Task: estimate the PBE+D3 result for neutral antisite Al on the S sublattice (Al_{S}) in ordered AlSe0.5S0.5 (space group P-6m2) (72-atom simulation cell).
Answer: theoretical widest gap near the Fermi level 0.549 eV and theoretical gap between filled and empty levels 0.000 eV